Calculated properties

According to r2SCAN+rVV10, a top Mg atom (originally bonded to 5 O) carrying 2 Cl and 2 PEt3 (the surface has 2 H on its O atoms) on (100)-oriented MgO with a clean surface (1.41 nm² supercell) (remark: a state may be metastable; crowded by its periodic images) has a Bader charge of the Mg atom of 1.71 e, a total Bader charge of the ligands of -1.84 e, an outward displacement of the Mg atom of 2.28 Å, a length of the Mg atom's shortest bond to the surface of 1.97 Å and a number of the Mg atom's remaining bonds to the surface of 1.

At the r2SCAN+rVV10 level, perovskite CaTiO3 with 1 La for Ca and 1 Sc for Ti in 8 formula units (one quasi-random cell, stress-free, space group P1, pseudocubic axes a ≤ b ≤ c) (remark: not checked against measurements) shows a lattice constant a of 3.835 Å, a lattice constant b of 3.846 Å, a lattice constant c of 3.848 Å and a volume per formula unit of 56.76 Å³.

At the HSE level, a vacancy on the O sublattice next to Ga replacing Hf in ordered Hf0.5Zr0.5O2 [Pc] (polar orthorhombic phase, Hf and Zr in alternate (001) planes, charge -2, spin 1/2, on the O site with 2 Hf and 1 Zr at a mean 2.11 Å, about C1 symmetry, nucleus: O with 2 Zr at 2.10 to 2.15 Å and 1 Hf at 2.14 Å, 4.08 Å from the atom with the most spin) shows a net p spin on the atom (in its PAW sphere) of 0.008 electrons.

According to LAK on r2SCAN geometries, an O atom (bonded to 3 Ga; 2.48 Å from the defect) at an O vacancy holding one H (charge -1; as H on metal; the missing O was bonded to 1 In, 1 Ga and 1 Zn; nearest metals Ga at 1.8 Å, Zn at 2.1 Å, In at 2.6 Å, Zn at 3.0 Å and Ga at 3.2 Å) in amorphous mixed oxide of indium, gallium and zinc in the atomic proportions 1:2:1 (remark: such values missed their lab check; a learned potential made the glass; it may ionize in a larger cell; metals trap two of the electrons, and in HSE06 such forms are almost never as stable as charge +1) has a quadrupole coupling C_Q of ¹⁷O of 5.46 MHz.

At the rev-vdW-DF2 level, the band of the bend of SiH bonded to three Si (the lower in wavenumber of 2 such; one mode per cell) at the reacting site after the step Si2H6(g) → SiH3* + SiH3* (at two bonded surface atoms (bare Si and bare Ge)) on (110)-oriented silicon with hydrogen surface termination outside the reaction site (1.3 nm² surface cell) (remark: not checked against measurements; the product may have lower forms) shows an infrared intensity (per cell, field normal to the surface) of 0.6 km/mol.

According to TASK, an N vacancy near the interface of Si3N4 on the polar faces of GaN (3.9 Å into the GaN from interface 1, the Ga face, (0001), of GaN against Si3N4) (remark: one site in one model; the same calculation in HSE06 missed its lab check) has a transition level above valence band of GaN (+1/0) of 2.37 eV and a transition level above valence band of GaN (0/-1) of 2.68 eV.

At the G0W0@ωB97X-D3(BJ)//ωB97X-D3(BJ) level, gaseous c-C4F8O (name: octafluorotetrahydrofuran) (remark: not checked against measurements) shows a binding energy of occupied level 16 (counted from the highest, with levels of like energy grouped) of 27.5 eV, a binding energy of occupied level 17 (counted from the highest, with levels of like energy grouped) of 34.9 eV, a binding energy of occupied level 18 (counted from the highest, with levels of like energy grouped) of 39.2 eV, a binding energy of occupied level 20 (counted from the highest, with levels of like energy grouped) of 40.3 eV and a binding energy of occupied level 21 (counted from the highest, with levels of like energy grouped) of 41.1 eV.

According to r2SCAN ΔSCF on r2SCAN+rVV10 geometries, a surface Ru atom (bonded to 9 Ru, and to Br of the adsorbate; level with the adsorbate-free surface's top heavy atom; one of 3 alike) beside intact adsorbed SiBr4 on bare Ru(0001) (coverage 0.99 per nm²) (remark: its lab check passed, but had no case like this; at best metastable, as a reacted form is lower) has a core-level Ru 3d5/2 binding energy (from the Fermi level, calibrated to one measured line) of 279.68 eV, a core-level Ru 3d5/2 binding-energy shift (relative to the substrate's own line) of -0.31 eV, an initial-state part of the Ru 3d5/2 shift (relative to the substrate's own line) of -0.26 eV and a final-state (screening) part of the Ru 3d5/2 shift (relative to the substrate's own line) of -0.05 eV.

According to HSE06-D3(BJ)//r2SCAN+rVV10 with a ωB97M-V cluster correction, the etch step (*O)SiF3 + Cl(g) → *O• + SiClF3(g) (Cl• breaking the last Si-O back bond, from the Si side; once the site has reacted with 2 HF) on amorphous SiO2 with 4.1 F per nm² (at a site where one Si atom starts bonded to F at 1.56, F at 1.57, F at 1.57, O at 1.60 Å, 1.45 nm² cell) (remark: r2SCAN+rVV10 missed its lab check on barriers; one patch of a glass that a learned potential made; one site of one small amorphous model; semilocal DFT tends to lower or remove radicals' barriers; the surface is metastable, as it has a lower form; without the halogen atom's spin-orbit coupling) has a transition-state energy (relative to the separated reactants) of 1.44 eV.

According to BEEF-vdW on rev-vdW-DF2 geometries, an ordered monolayer of the alcohol C12H26O (R-OH → RO* + ½ H2, R = dodecyl) on clean gold (111) surface (Γ = 5.49 molecules nm⁻², 2/cell) (remark: this kind of calculation missed its lab check; such changes were mostly too negative; without the herringbone reconstruction) has a change in work function on coating of -0.50 eV.

According to optB88-vdW//rev-vdW-DF2, SiH2Cl2* on CsCl-structured RuSi(110), Ru/Si-terminated, precovered with 14.4 Si nm⁻² (supercell area of 0.97 nm²) (remark: the same calculation in rev-vdW-DF2 missed its lab check on clean surfaces) has an adsorption energy (negative if bound) of -0.47 eV.

At the r2SCAN+rVV10 level, the etch step (*Ge)Ge(OH)3 + H2O(g) → *GeH + Ge(OH)4(g) (H2O breaking the last Ge-Ge back bond; once the site has reacted with 2 H2O) on Ge(100)-(2×1), with one H on each dimer atom (1.28 nm² cell) (remark: its k-points omit Γ, so the gap may be too wide) shows a highest occupied level of the slab (before the step, relative to vacuum) of -4.89 eV and a lowest unoccupied level of the slab (before the step, relative to vacuum) of -3.40 eV.

At the GGA-PBEsol level, the 8-formula-unit perovskite BaTiO3 cell containing 1 In in place of Ti and 1 H on interstitial sites (lowest-energy config. found, stress = 0, SG P1, pseudocubic a ≤ b ≤ c) (remark: not checked against measurements; includes local shifts around the defects) shows a mean polar displacement of Ti along a of 0.009 Å, a mean polar displacement of Ti along b of 0.037 Å and a mean polar displacement of Ti along c of 0.152 Å.

According to r²SCAN, a Zn atom (with a share of the trapped electrons; neighbours O at 1.92, 1.99 and 2.04 Å; nearest metal Zn at 2.47 Å; 1.81 Å from the defect) at an O vacancy with one H 2.7 Å away (charge -1; as H on metal; the missing O was bonded to 1 In and 2 Zn; the metals nearest to the vacant site are Zn at 1.2 Å, Zn at 1.8 Å, In at 2.3 Å, Ga at 2.9 Å and Ga at 2.9 Å) in amorphous InGaZnO4 (remark: a learned potential made the glass; metals trap two of the electrons, and in HSE06 such forms are almost never as stable as charge +1) has a gain of s electrons in the atom's sphere (relative to the same atom without the defect) of 0.07.

At the PBEsol on HSE06 geometries level, Ti replacing Hf next to F replacing O in hafnium oxide [Pca21] (charge -1, spin 1, on the O site with 3 Hf at a mean 2.10 Å, about C1 symmetry, nucleus: Ti with 6 O at 2.16 to 2.39 Å and 1 F at 2.20 Å, part of the defect and with the most spin) (remark: transition-metal guests' couplings missed their lab check; much of the isotropic part may be the PAW potential's error; the electron may be partly the host's own; the orbital term is left out, and may be large) shows an isotropic ⁴⁷Ti hyperfine coupling a of 31.3 MHz.

At the r2SCAN+rVV10 level, the ligand transfer F* + In(CH3)3 → CH3* + InF(CH3)2, which hands CH3 to a top Hf atom (originally bonded to 6 F) on amorphous HfF4 (1.39 nm² supercell) (remark: one site of one small amorphous model) shows a length of the new C-Hf bond in the product of 2.17 Å.

According to harmonic transition-state theory on RPBE//rev-vdW-DF2, NH3* → NH2* + H* on Cp-precovered Ir(111) (1.9 Cp/nm²) (supercell area of 1.61 nm²) (remark: the layer rearranges into a lower form than its reference; the layer has a lower arrangement that the search missed) has a log10 of the backward rate constant in s⁻¹ (300 °C, per site at unit coverages) of 6.8.

According to r²SCAN, an O atom (bonded to 4 Zn; 3.20 Å from the defect) at an O vacancy holding one H (charge +1; as H on metal; the missing O was bonded to 4 Zn; nearest metals Zn at 1.6 Å, Zn at 2.0 Å, Zn at 2.1 Å, Zn at 2.9 Å and Zn at 3.5 Å) in amorphous gallium-zinc oxide (1:5 Ga:Zn) (remark: not checked against measurements; a learned potential made the glass; without the cell's charged background, about 0.2 eV higher per unit of positive charge; with the core hole its sign may differ) has an initial-state O 1s binding-energy shift (relative to its element's mean in the defect-free film) of 0.04 eV and an initial-state O 1s binding-energy shift (relative to the same atom without the defect) of 0.08 eV.

According to r2SCAN+rVV10//rev-vdW-DF2, the reaction SiH4* → SiH3* + H* on Si-terminated NiSi2(111) precovered with 5.2 CH2CHCH2 per nm² (1.15 nm² cell) (remark: the same calculation in rev-vdW-DF2 missed its lab check on clean surfaces' barriers; the surface itself rearranges; the layer has a lower arrangement that the search missed; the search may have missed a lower arrangement of the layer) has an activation barrier from the adsorbed reactant of 1.38 eV and a reverse activation barrier from the separately adsorbed products of 2.24 eV.

At the HSE06 at r2SCAN's lattice level, Si replacing Al next to Hf replacing Al in rhombohedral lanthanum aluminate (C1-symmetric defect with net charge +2) shows a mean distance from Si to 6 O neighbours (for the defect's Si) of 1.805 Å.

At the LAK on r2SCAN geometries level, an O atom (neighbours Zn at 1.86 Å (which has 4 O), Ga at 2.01 Å (5 O), Zn at 2.02 Å (4 O), Zn at 2.36 Å (4 O); 2.51 Å from the defect) at interstitial H (charge -1; as H on metal; nearest metals Zn at 1.6 Å, Zn at 1.7 Å, Zn at 2.8 Å, Zn at 2.8 Å and Ga at 3.0 Å) in amorphous In-Ga-Zn oxide (In:Ga:Zn = 2:1:3) (remark: such values missed their lab check; a learned potential made the glass; usually not the lowest form at this charge) shows a quadrupole coupling C_Q of ¹⁷O of 3.59 MHz and a field-gradient asymmetry η of 0.16.

At the optB88-vdW on rev-vdW-DF2 geometries level, an ordered monolayer of the thiol C12H26S (R-SH → RS* + ½ H2, R = dodecyl) on clean aluminum (111) surface (Γ = 3.63 molecules nm⁻², 1/cell) (remark: this kind of calculation missed its lab check; such changes were mostly too negative; noisy by about 0.05 eV; a thicker slab binds a little more weakly) shows a change in work function on coating of -0.80 eV.

According to PBEsol on rescaled r2SCAN geometries, Cl trapped at a vacancy of Ti in Ti5Si3 [P63/mcm] (the lowest of the inequivalent Ti sites, Cl next to 5 Ti, including the vacancy's formation, Cl taken from HCl with release of H2, removed Ti referred to the pure element) (remark: not checked against measurements; a site further from the vacancy may bind it more) has a solution energy (without zero-point energy) of 1.98 eV and a solution energy (with zero-point energy from r2SCAN) of 1.98 eV.

According to ωB97M-V/SMD//B3LYP-D4 with no outer waters and a literature proton hydration energy, H⁺ dissociation from aqueous [TeO(C6H4O2)(OH)3]⁻ to form [TeO2(C6H4O2)(OH)2]²⁻ (ligand, in any protonation state: catecholate) (remark: this method missed its lab check; the method's mean absolute error on like measurements is 4.1 log units) has a pKa at 25 °C of 11.8 and a standard Gibbs energy of reaction at 25 °C of 67.4 kJ/mol.